Simulation summary

Calculations on MnNi7 (Fm-3m, #225) with DFT (r2SCAN) yield a maximum magnetic moment on an individual atom of 3.51 μ_B, a magnetization of 1.15 T, an unsigned degree of spin polarisation at EF of 67 % and an energy by which FM order is favored over the best competing order of 87 meV per magnetic atom.
Calculations on the (010) surface of Ni5GeO4(BO3)2 (Pnma) with r2SCAN+U yield a γ_surf of 1.46 J m-2.
With HSE06, on the structure from r2SCAN, of the electrons alone, at long wavelengths, we obtain for AlGd3O6 (Cmc21, #36) an optical birefringence of 0.018 and a refr. index of 1.918.
With strained cells' levels (r2SCAN, without spin-orbit coupling), we obtain for PbSb2Te4 (R-3m) a deformation potential E_def of the valence band of 6.0 eV.
With DFT (r2SCAN), we obtain for YNi5 (P6/mmm) a maximum magnetic moment on an individual atom of 0.51 μ_B, a magnetization of 0.28 T, an unsigned degree of spin polarisation at EF of 52 % and an energy by which FM order is favored over the best competing order of 25 meV per magnetic atom.
Calculations on a (100) slab of BeCN2 (I-4m2, #119) with DFT (r2SCAN) yield an ionization potential of 6.33 eV.
Calculations on FePt8 (I4/mmm, #139) with DFT (r2SCAN) yield an average volume per atom of 15.0 A^3/atom.
With Boltzmann equation in r2SCAN, we obtain for In4S4Sn (Pa-3, #205) a proportion of κL due to wave-like phonon tunnelling at 300 K (Boltzmann equation, r2SCAN) of 3.74 %, a lattice thermal conductivity anisotropy ratio κ_max/κ_min at 300 K (BTE, r2SCAN) of 1.00, a κ_lat along the lowest-conductivity axis (T = 300 K, BTE, r²SCAN) of 4.37 W m⁻¹ K⁻¹, an average phonon linewidth-to-frequency ratio at 300 K from the Boltzmann transport equation with r2SCAN of 1.18 % and a Tr(κL)/3 (r2SCAN, T = 300 K) of 4.37 W m⁻¹ K⁻¹.
Calculations on Ga3Pu2Zn (P6/mmm, #191) with DFT (r2SCAN) yield an average volume per atom of 20.3 A^3/atom.
With AMSET without the carriers' screening of phonons (r2SCAN's bands fitted to HSE06's, with spin-orbit coupling), we obtain for pyroxene-type BiGaO3 an AMSET electron drift mobility at T = 900 K of 8 cm²/(V s), a peak n-type thermoelectric power factor S²σ at 900 K from AMSET of 2.1 μW/(cm K²), an n-type Seebeck coefficient S (10¹⁹ cm⁻³, 900 K, AMSET) of -310 μV/K, a peak dimensionless figure of merit for electron carriers at 900 K with an assumed phonon thermal conductivity κph of 0.16, a μe (AMSET, 900 K, second-best axis) of 8 cm²/(V s) and a Fröhlich scattering rate for electrons in the pristine material at 900 K of 521.5 per ps.
With Boltzmann equation in the hybrid HSE06, with Mn's mass set to 112.4, we obtain for Cd2MnTe3 (P3m1, #156) (temperature: 300, mass of: Mn, mass: 112.4) (remark: without scattering by spins) a direction-averaged lattice thermal conductivity κ_lat at 300 K from the HSE06 phonon BTE with one element's atomic mass altered of 6.19 W m⁻¹ K⁻¹, a κL along the highest-κL direction with one element's mass modified (BTE, HSE06, 300 K) of 6.30 W m⁻¹ K⁻¹, a lattice thermal conductivity along the least conductive direction at 300 K (BTE, HSE06, atomic mass of one element changed) of 5.98 W m⁻¹ K⁻¹, a HSE06 BTE anisotropy factor of κ_lat (max/min over directions) at T = 300 K with the mass of one atomic species changed of 1.05, an average κL without isotope scattering at 300 K (HSE06 BTE, one element's mass modified) of 6.27 W m⁻¹ K⁻¹ and a κL along a at 300 K (HSE06 BTE, one element's mass changed) of 6.30 W m⁻¹ K⁻¹.
Calculations on stronadelphite (FO12P3Sr5) with DFT (r2SCAN) yield an energy of the next band above the CBM at the same k-point, relative to the CBM of 1.29 eV, a minimum VB1–VB2 splitting over states near the VBM of 0.00 eV, a hole effective mass in the lightest direction of 6.62 mₑ, a highest hole effective mass in any crystal direction of 22.25 mₑ, a magnitude of the exchange splitting of the valence band edge of 0.00 eV and a splitting between the top two valence bands at the VBM of 0.04 eV.
Calculations on TbCu6Al6 (Immm) with DFT (r2SCAN) (remark: 4f moments left out) yield a magnetization M of 0.00 μ_B/atom.
Calculations on CrNbO6Ti (P42nm, #102) with r2SCAN+U yield a density of 4.97 g/cm^3 and an E_compound − E_competing phases of 7 meV atom⁻¹.
With DFT (r2SCAN), we obtain for CN3Ti4 (R-3m, #166) a superconducting gap variation over the Fermi surface (r2SCAN) of 44 %, a clean-limit coherence length (r2SCAN) of 94 nm, an intrinsic London penetration depth calculated with r²SCAN of 39 nm, a λ⟨ω²⟩ (r2SCAN) of 1184 meV² and a logarithmic average phonon frequency ω_log of 36.3 meV.
With r2SCAN, with independent particles, we obtain for In2LuSn (P4/mmm, #123) an imaginary refractive index k of the film at 365 nm of 3.17 and a film RI at 365 nm of 1.64.